{"compound": "TiN(001)/a-SiO2/TiN(001) stack with 1.7 extra O atoms per nm²", "system": "O atom (bonded to 1 Si at 1.63 Å and 1 Ti at 1.89 Å with an angle of 103°; 3.0 Å from the defect's centre; 2.1 Å into the amorphous SiO2 from the electrode's outer plane) at C on O's site (2.7 Å into the amorphous SiO2 from the electrode's outer plane) in a stack", "method": "r2SCAN ΔSCF", "remark": "atoms' shifts narrowly missed their lab check; one small model of the interface; atoms move off their sites; the oxide's binding energies are probably too high", "O 1s XPS peak position in binding energy (EF = 0, calibrated to one measured peak) [eV]": 530.38}